Simulation summary

We ran LAK on r²SCAN geometries on an O atom (bonded to 3 In and 1 Zn; 2.62 Å from the defect) at interstitial H (charge -1; as H on metal; nearest metals Ga at 1.6 Å, In at 2.1 Å, In at 2.7 Å, Zn at 3.3 Å and In at 3.4 Å) in amorphous-phase InGaZnO4 (remark: such values missed their lab check; a learned potential made the glass; usually not the lowest form at this charge) and found that its ¹⁷O NMR quadrupolar coupling parameter C_Q is 2.58 MHz.
We ran scalar-relativistic CCSD(T) on a neutral Al atom interacting with a neutral La atom in vacuum (lowest electronic state found, head-on collision, by centre-of-mass energy) (remark: not checked against measurements) and found that its distance of closest approach r_0 at E = 1000 eV is 0.552 angstrom.
When Cu substituting for Al at the coincidence interface of Al-terminated θ-CuAl2(001) with Ti(0001) (most stable site, one antisite atom per 1.08 nm², matched at 3:15 surface cells, rotated by 15°, Ti strained by 0.1% and -3.6%) is calculated with r²SCAN (remark: an idealized interface, with no sites tried inside the Ti; the partner has distorted; may not be fully relaxed; the host has moments that may be an artifact; the interface was relaxed in a higher electronic state), the smallest Cu-Al interatomic spacing involving the antisite atom is 2.39 angstrom, the smallest Cu-Ti interatomic spacing involving the antisite atom is 2.55 angstrom, the shortest Cu-Cu bond length at the antisite atom is 2.55 angstrom, the AIM charge of the Cu antisite is -1.45 e, the Hirshfeld-derived magnetic moment on the antisite Cu atom is 0.02 μB and the Voronoi volume at the Cu antisite site is 14.4 Å^3.
When decohesion at a (111) layer of silicon atoms substituting for aluminum in aluminium (Al) [#225] (3.63 Si per nm² or 1 per 4 primitive cells of the plane, neutral cell, cut between atomic planes 2.30 Å apart, with Si in the crystal before cleaving) is calculated with r²SCAN, the net Bader charge of silicon is -1.67 e, the d_min(Si-Al) is 2.789 angstrom and the expansion perpendicular to the sheet is -0.08 angstrom.
When the gas-phase dissociative ionization e⁻ + Ir(SiH3)(CO)2 → Ir(SiH3)(CO)⁺ (rearranged) + CO + 2 e⁻ is calculated with B2GP-PLYP-D3(BJ)//ωB97X-D3(BJ) (remark: not checked against measurements), the thermodynamic threshold energy at 0 K is 9.92 eV.
We ran HSE06 (partly with r²SCAN force constants) + T-matrix and Boltzmann transport on the O vacancy in baddeleyite (zirconium(IV) oxide) (threefold O site, charge +2, no free-carrier scattering, 1e20 defects/cm³, averaged over directions) (remark: the same calculation in r2SCAN missed its lab check on dopants that give free carriers; the defect's scattering is probably a little low; the host's anharmonic force constants fit less well than usual; a lower structure may have been missed; this charge state may not be the stable one) and found that its κ_ph at 300 K for a 20 nm phonon-boundary scattering length is 4.49 W m⁻¹ K⁻¹, its κ_ph at 300 K for a 100 nm phonon-boundary scattering length is 6.50 W m⁻¹ K⁻¹ and its κ_ph at 300 K for a 1000 nm phonon-boundary scattering length is 8.68 W m⁻¹ K⁻¹.
When NO adsorbed on Hf/N-terminated HfN(100) (1.03 nm² cell) is calculated with harmonic free energies on rev-vdW-DF2 (remark: not checked against measurements; rough, and ignores reactions; a lower bound, as no denser layer was counted), the equilibrium surface coverage at 200 °C under 10 Pa of NO is 7.8 per nm², the equilibrium surface coverage at 300 °C under 10 Pa of NO is 7.8 per nm² and the equilibrium surface coverage at 400 °C under 10 Pa of NO is 5.8 per nm².
When solid Hf(C5Me5)(BH4)3 (molecular crystal, space group P-1, 2 formula units per primitive cell, hypothetical packing copied from the Zr analogue) is calculated with PBE0-D4//rev-vdW-DF2 (remark: the same calculation in rev-vdW-DF2 missed its lab check on differences between like compounds), the vibrationless sublimation energy Δ_subE at 0 K is 88.9 kJ mol⁻¹, the subl. enthalpy (298 K, ΔE_static − 2RT approximation) is 83.9 kJ mol⁻¹ and the D4 dispersion correction to the static sublimation energy is 91.0 kJ mol⁻¹.
We ran HSE06 on the H interstitial adjacent to a substitutional Ag dopant (H_i–Ag_Si) in c-elemental silicon (charge +1, spin 1/2, about C1 symmetry, nucleus: Si with 4 Si at 2.36 to 2.37 Å, 3.76 Å from the atom with the most spin) (remark: the isotropic part lacks core polarization) and found that its isotropic part of the ²⁹Si hyperfine tensor is -18.7 MHz and its axial component b of the ²⁹Si hyperfine tensor (A∥ = a + 2b) is -4.63 MHz.
When an O vacancy holding one H in amorphous In-Ga-Zn oxide (In:Ga:Zn = 1:3:2) (charge 0, with H bonded to Ga at 1.55 Å, Ga at 2.00 Å, and 2.24 Å from the nearest O) is calculated with r²SCAN (remark: a learned potential made the glass), the Bader charge of the hydrogen atom is -0.42 e.
We ran r²SCAN+rVV10 on tetragonal P42/nmc ZrO2 co-doped with La on 3.12% of cation sites and F on 1.56% of anion sites (stress-free, one quasi-random Zr31LaO63F cell) (remark: this method missed its lab check) and found that its average clamped static dielectric constant is 50.3, its lowest principal static κ at fixed strain is 19.0, its second-largest principal static permittivity at constant strain is 65.7 and its largest principal low-frequency dielectric constant, clamped (fixed strain) is 66.1.
When the reaction Ti(N(CH3)2)3Cp(g) + 2 SiH3CH3(g) → TiSi2(s) + 7/5 CpH(g) + 3 CH3NCH2(g) + 29/5 H2(g) is calculated with rev-vdW-DF2 (remark: this method missed its lab check, putting depositions too far uphill), the reaction energy from total electronic energies is 5.79 eV, the Δ_rG at 200 °C, p_i = 1 bar for every gas is 0.47 eV, the Δ_rG at 300 °C, p_i = 1 bar for every gas is -0.45 eV and the Δ_rG at 400 °C, p_i = 1 bar for every gas is -1.37 eV.